diamond cubic Si (Fd-3m), Pd on Si's site next to interstitial H, charge 0, spin 1/2, about C1 symmetry, nucleus: Si with 4 Si at 2.35 to 2.36 Å, 3.83 Å from the atom with the most spin; PBEsol on HSE06 geometries; Voronoi atomic spin population ρ 0.027 electrons